RuNi4Al5 (space group P4/m, tetragonal), neutral vacancy on the Al sublattice (VAl) (14-fold site), 30 atoms per supercell, pure elements as reference by r2SCAN → formation energy 3.0 eV
ilmenite CdSnO3 (space group R-3), Ge substituting for O, 1 in 24 by PBEsol+D3(BJ) (remark: doubtful: it includes the strain energy of another functional's geometry) → substitution energy 6.0 eV